[r2SCAN] ThRhSn (space group P-62m): nearest neighbours (Rh–Sn) = 2.79 Å, nearest neighbours (Th–Rh) = 3.07 Å
[r2SCAN] Ba2(Se2O5)(SeO3) (space group P-1): nearest neighbours (Se–O) = 1.66 Å, nearest neighbours (Ba–O) = 2.69 Å
[r2SCAN] Cu2ZrTeSeS (space group C2/m): nearest neighbours (Cu–S) = 2.29 Å, nearest neighbours (Cu–Se) = 2.46 Å, nearest neighbours (Zr–S) = 2.53 Å, nearest neighbours (Cu–Te) = 2.55 Å
[r2SCAN+rVV10] PuSn4Te5 (space group I4/mmm): nearest neighbours (Sn–Te) = 3.13 Å, nearest neighbours (Pu–Te) = 3.17 Å
[r2SCAN+rVV10] (PCl4)(ICl2) (space group P-421m): nearest neighbours (P–Cl) = 1.96 Å, nearest neighbours (I–Cl) = 2.57 Å
[r2SCAN] Nb6CS2 (space group P21/c): nearest neighbours (Nb–C) = 2.19 Å, nearest neighbours (Nb–S) = 2.42 Å
[r2SCAN+rVV10] CH3NdO7S (space group P41): nearest neighbours (H–O) = 0.97 Å, nearest neighbours (H–C) = 1.10 Å, nearest neighbours (C–O) = 1.26 Å, nearest neighbours (S–O) = 1.46 Å, nearest neighbours (Nd–O) = 2.36 Å
[r2SCAN] Li2PuN2 (space group P-3m1): nearest neighbours (Li–N) = 2.07 Å, nearest neighbours (Pu–N) = 2.37 Å
[r2SCAN+rVV10] KCeFeSe3 (space group Cmcm): nearest neighbours (Fe–Se) = 2.44 Å, nearest neighbours (Ce–Se) = 2.93 Å, nearest neighbours (K–Se) = 3.31 Å
[r2SCAN+U] FeH2P3O10 (space group P21/c): nearest neighbours (H–O) = 0.98 Å, nearest neighbours (P–O) = 1.50 Å, nearest neighbours (Fe–O) = 1.94 Å
[r2SCAN] Zr8Co2RhCu (space group C222): nearest neighbours (Zr–Co) = 2.73 Å, nearest neighbours (Co–Cu) = 2.74 Å, nearest neighbours (Co–Rh) = 2.74 Å
[r2SCAN+rVV10] Cs2Po (space group Fm-3m): nearest neighbours (Cs–Po) = 3.91 Å
[r2SCAN] YMgAgCd (space group F-43m): nearest neighbours (Mg–Ag) = 3.06 Å, nearest neighbours (Mg–Cd) = 3.06 Å, nearest neighbours (Y–Ag) = 3.06 Å
[r2SCAN] SrCdBiH (space group P4/nmm): nearest neighbours (Sr–H) = 2.57 Å, nearest neighbours (Cd–Bi) = 3.00 Å
[r2SCAN] Ca6ZnSi2 (space group Immm): nearest neighbours (Si–Si) = 2.41 Å, nearest neighbours (Ca–Si) = 2.99 Å, nearest neighbours (Ca–Zn) = 3.25 Å
[r2SCAN] Ca2MgAg3Zn4 (space group P-4m2): nearest neighbours (Ag–Zn) = 2.57 Å, nearest neighbours (Mg–Zn) = 2.72 Å, nearest neighbours (Ca–Ag) = 3.19 Å